Computed values

At the PBEsol on HSE06 geometries level, the (Ta_Sn–Ga_Sn) defect complex in rutile SnO₂ (charge +1, spin 1/2, about Cs symmetry, nucleus: Sn with 6 O at 2.06 to 2.07 Å, 4.66 Å from the atom with the most spin) (remark: the isotropic part lacks core polarization) shows an isotropic ¹¹⁹Sn hyperfine coupling a of 29.7 MHz and an axial ¹¹⁹Sn hyperfine coupling b (A∥ = a + 2b) of 0.43 MHz.